Calculated properties

amorphous HfO2 with 6.7 OH per nm², surface Hf atom (bonded to 6 O and H; 3.3 Å below the adsorbate-free surface's top heavy atom) beside intact adsorbed SiH3(NiPr2), coverage 0.84 per nm² / HSE06 ΔSCF on r2SCAN+rVV10 geometries (remark: its lab check passed, but had no case like this; one small patch, and a learned potential made the glass; less sure for a transition metal in a compound) / XPS chemical shift of Hf 4f7/2 from the substrate component 0.23 eV